Simulation summary

| crystal | space group | system | expt. | functional | remark | result |
|---|---|---|---|---|---|---|
| La2Pd2Tl | P4/mbm | - | - | DFT (r2SCAN) | doubtful | density of states N(E) averaged over approximately E$_{F}$ ± 0.2 eV 0.511 states/eV per atom |
| Hf$_{3}$Ti$_{3}$CoSeS | P$\bar{6}$, no. 174 | biaxial ε$_{∥}$ = -1.6%, (0001) plane | - | DFT (r2SCAN) | doubtful | strain-induced change in total energy 6.517 meV per atom |
| Mo$_{2}$Se$_{3}$Te | P$\bar{1}$, no. 2 | P$\bar{1}$ site ordering, fraction of unlike pairs = 41% | - | r²SCAN+D3(BJ) | - | volume per atom 22.4 A^3/atom |
| cotunnite (lead chloride) | - | +1.5% shear deformation between [010] and [100] | unstrained PbCl2 (orthorhombic, Pnma): band gap = 4.86 eV (5 K, from n=1 and n=2 excitons, assumed hydrogenic, exciton series) | mTASK | - | theoretical lowest direct band-gap energy E$_{dir}$ 5.960 eV |